r²SCAN predicts that the complex formed by C-site F and Si-site vanadium in 4H-SiC (4H polytype, charge -1, Cs symmetry, atom: the defect's F, with 1 Si and 1 V as neighbours) has a maximum eigenvalue of the atom's 3×3 on-site Hessian block (all other atoms frozen) of 37.2 eV/Å², a middle eigenvalue of the on-site force-constant matrix with all other atoms held fixed of 4.44 eV/Å² and an on-site force constant along the softest direction (all other atoms fixed) of 2.14 eV/Å².